Simulation summary

- monoclinic Sb4Sn3 (C2/m), substitutional Bi impurity at the Sn site (Bi_Sn) (site 1 of 3), site fraction 1/18: optB88-vdW (remark: doubtful: it includes the strain energy of another functional's geometry) substitution energy 0.23 eV
- rhombohedral Co2Sb3 (10-11) (R-3c), 5.2 Å thick: r²SCAN mean nearest-neighbour distance 2.418 Å, z_max − z_min of the slab's atomic positions 3.783 Å, closest atom–atom distance 2.187 Å
- Ti3Cu2 (I4/mmm), (110) surface, 8.7 Å film: PBEsol computed band gap 0.00 eV
- trigonal Ga6ScY2 (P-31m): PBEsol density of states N(E) averaged over approximately EF ± 0.4 eV 0.472 states/eV per atom
- hexagonal GaPd2Sc (10-10) (P6_3/mmc), 3.7 Å thick: HSE06 (remark: doubtful: it includes the strain energy of another functional's geometry) specific surface energy 1.72 J m-2
- monoclinic aluminum niobate (110) (C2/m), 10.7 Å thick: LDA computed smallest valence-to-conduction band gap at the same k-point 3.482 eV
- monoclinic S2Se4Zr3 (C2/m), two-dimensional (2D) nanosheet, 1L: r²SCAN+D3(BJ) (remark: doubtful) electron effective mass m* 0.47 mₑ
- monoclinic BiMoTi4 (C2/m): r²SCAN+rVV10+SOC density of states N(E) averaged over approximately EF ± 0.4 eV 0.762 states/eV per atom
- RbFeS2 (C2/m), Br substituting for S (2-fold site), 1 in 20: N12-SX net spin magnetic moment per cell 1 μ_B, largest on-site spin moment 3.172 μ_B
- tetragonal BaGa2Ge2 (I4/mmm): r²SCAN+D3(BJ)-ATM heat of formation -0.40 eV/atom
- InSn3Se4 (P4/mmm), (110) surface, 14.8 Å film: HSE06 work function φ 4.12 eV
- pyrite-type zinc peroxide (001), 9.8 Å thick: HSE06 E_vac − E_VBM 6.13 eV